{"formula": "hexagonal GaN", "case": "Sn–Fe defect pair (Sn(Ga)–Fe(Ga)), charge 0, spin 2, about Cs symmetry, nucleus: Ga with 4 N at 1.92 to 1.96 Å, 3.08 Å from the atom with the most spin, mean of 2 alike", "xc": "HSE06", "⁶⁹Ga quadrupolar coupling constant CQ [MHz]": -7.54, "η": 0.16, "net unpaired spin inside the atomic Voronoi polyhedron [electrons]": 0.006, "s contribution to the site's PAW-sphere spin magnetisation [electrons]": 0.002, "Np↑ − Np↓ in the atom's PAW sphere [electrons]": 0.002, "d-orbital spin population in the atom's PAW sphere [electrons]": 0.002}